Computed values

Hf3Zr3MnSb2 in P-62m was studied in DFT-r2SCAN, where its volume equals 21 Å³/atom.
Within r²SCAN+U+rVV10, TlV2Cl8 in C2/m is found to have a volume of 29 Å³/atom.
Y3Pd20Ge6 in Fm-3m was studied in DFT-r2SCAN, where its volume equals 16 Å³/atom.
Sr2EuAmO6 in P21/c was studied in DFT-r2SCAN, where its volume equals 15 Å³/atom.